First-principles data

Compound  Space group  Functional  n(Br 4p) per atom summed over filled states  Bromine 4p band centre (filled states only, valence band top at zero) [eV]
Br2 Rh2 S1 Se1  Cm  r2SCAN+rVV10  5.3  -3.69